Simulation summary

1. rutile SnO2, Ca dopant on a Sn site, growth conditions chosen to minimise the dopant's formation energy, chemical potentials of -5.77 eV (Ca) and -3.41 eV (Sn) referenced to the elements: r²SCAN with HSE06 band edges (remark: not checked against measurements) formation energy with Fermi level at valence band top (charge 0) 5.51 eV, formation energy with Fermi level at valence band top (charge -2) 7.21 eV
2. β-Ga2O3 (space group C2/m), Mg on Ga's site, charge 0, spin 1/2, on the Ga site with 6 O at a mean 2.00 Å, about C1 symmetry, nucleus: Mg with 6 O at 1.98 to 2.15 Å, part of the defect, 2.15 Å from the atom with the most spin: DD-PBE0 on HSE06 geometries (remark: the isotropic part lacks core polarization) isotropic ²⁵Mg hyperfine coupling a 1.91 MHz, axial ²⁵Mg hyperfine coupling b (A∥ = a + 2b) -0.29 MHz